* AuCuSn<sub>2</sub>(10-10) slab (P-3m1, No. 164), 7.3-Å-thick slab: DFT (PBEsol) work function Φ 4.25 eV
* Hf<sub>3</sub>ZrCN(010) slab (Amm2, No. 38), 15.1-Å-thick slab: r2SCAN meta-GGA work function Φ 3.46 eV
* AgCuNiSn(110) slab (F-43m, No. 216), 8.7-Å-thick slab: DFT (PBE) work function Φ 4.39 eV
* 2H-LaBr<sub>2</sub> (P6<sub>3</sub>/mmc, No. 194), 2D sheet, N = 4 layers: r²SCAN+D3(BJ) work function Φ 4.11 eV
* Au, slab model of the (111) surface, ~12 Å thick, outermost Au replaced by Pd: DFT (PBEsol) work function Φ 5.26 eV
* Zr<sub>2</sub>TiN<sub>3</sub>(001) slab (Immm, No. 71), 14.1-Å-thick slab: DFT (PBEsol) work function Φ 2.92 eV
* Ni<sub>3</sub>In<sub>2</sub>Sb<sub>2</sub>(001) slab (C2/m, No. 12), 10.3-Å-thick slab: WC work function Φ 4.38 eV
* 1H-CaAlSi(11-20) slab, 8.4-Å-thick slab: DFT (PBEsol) work function Φ 4.17 eV
* NbZrCN (P4/mmm), (110) surface, 9.0 Å film: DFT-LDA work function Φ 3.35 eV
* AlB2-type MgB<sub>2</sub>(11-20) slab, 6.2-Å-thick slab: r2SCAN meta-GGA work function Φ 4.34 eV
* GeSb<sub>2</sub>Se<sub>4</sub>, 2D sheet: DFT (PBEsol) (remark: doubtful) work function Φ 5.63 eV
* GeS, antimony dopant on a germanium site (Sb<sub>Ge</sub>) in a sheet, 25% Sb substitution: DFT (PBEsol) (remark: doubtful) work function Φ 4.04 eV
* In, slab model of the (110) surface, ~15 Å thick, outermost In replaced by Al: DFT (PBE) work function Φ 4.28 eV
* B27 TiSi(010) slab, 5.4-Å-thick slab: DFT-LDA work function Φ 4.33 eV
* FeSi-type OsSi (P213), (001) surface, 4.8 Å film: DFT (PBE) work function Φ 5.03 eV
* Mo, slab model of the (111) surface, with a thickness of about 10 Å: r2SCAN meta-GGA work function Φ 4.02 eV
* Ru<sub>2</sub>GeSi(100) slab (P2<sub>1</sub>, No. 4), 4.8-Å-thick slab: DFT (PBEsol) work function Φ 4.70 eV
* CoNiGeSi (Pmc21), (010) surface, 17.5 Å film: r2SCAN meta-GGA work function Φ 4.34 eV
* Ti3Pb (P63/mmc), (0001) surface, 9.5 Å film: DFT-LDA work function Φ 4.08 eV
* VCl<sub>3</sub>, magnesium dopant on a vanadium site (Mg<sub>V</sub>) in a sheet, 12.5% Mg substitution: DFT (PBEsol) work function Φ 5.89 eV
* B20 CoGe(001) slab (P2<sub>1</sub>3, No. 198), 9.1-Å-thick slab: DFT (PBEsol) work function Φ 4.57 eV
* MnAlGe, (100) film, about 8 Å thick: optB86b-vdW work function Φ 4.71 eV
* TiVS2 (Pmc21), (010) surface, 5.8 Å film: DFT-LDA work function Φ 2.43 eV
* Fe<sub>2</sub>Ni<sub>3</sub>(100) slab (C2/m, No. 12), 3.5-Å-thick slab: DFT-LDA work function Φ 5.04 eV